{"compound": "bare W(110) slab", "system": "reaction MoOCl4 → MoOCl3* + Cl* at a full inhibitor layer of bis(dimethylamino)dimethylsilane (bound by SiMe2(NMe2)2 → SiC4H12N* + C2H6N*; 1.3 per nm²), cell footprint 1.48 nm², gas pressure set to 10 Pa", "method": "transition-state theory on optB88-vdW//r²SCAN+rVV10", "remark": "not checked against measurements; from a constrained structure, not a true saddle; other bonds change too; with estimated vibrations", "decadic logarithm of the reverse reaction rate constant, k in s⁻¹, at 400 °C": 7.4}